Calculations on CuC3N3H4Br (space group P-1) with r2SCAN+rVV10 yield a mean Bader charge (Cu) of 0.66 e, a mean Bader charge (C) of 0.83 e, a mean Bader charge (N) of -1.00 e, a mean Bader charge (H) of 0.13 e and a mean Bader charge (Br) of -0.67 e.
Calculations on Sr2BiGaO5 (space group No. 36) with r2SCAN shifted to the HSE06 gap yield a refractive index at 589 nm (along a) of 2.18, a refractive index at 589 nm (along b) of 2.14 and a refractive index at 589 nm (along c) of 2.11.
With DFT (r2SCAN), we obtain for Ni21Si2B6 (space group No. 225) a net moment of 0.04 μB per atom.
With r2SCAN+rVV10, we obtain for RbRhNpSe3 (space group No. 11) a nearest neighbours (Rh–Se) of 2.45 Å, a nearest neighbours (Np–Se) of 2.84 Å and a nearest neighbours (Rb–Se) of 3.42 Å.
Calculations on Ca3FeCl8 (space group No. 21) with r2SCAN+U+rVV10 yield an energy above hull of 46 meV/atom and a density of 2.30 g/cm³.
With DFT (r2SCAN), we obtain for Y5Te (space group No. 8) a field gradient Vzz (Te) of -11.2 ×10²¹ V/m² and a field gradient's asymmetry (Te) of 0.87.
With DFT (r2SCAN), we obtain for K3NaAg2H6 (space group No. 164) a field gradient Vzz (H) of 0.66 ×10²¹ V/m², a field gradient's asymmetry (H) of 0.21, a quadrupole coupling size (H) of 0.046 MHz and a highest NQR line (H) of 0.037 MHz.
Calculations on Sc2MoFe3 (space group No. 194) with DFT (r2SCAN) yield a mean Bader charge (Sc) of 1.46 e, a mean Bader charge (Mo) of -0.76 e and a mean Bader charge (Fe) of -0.72 e.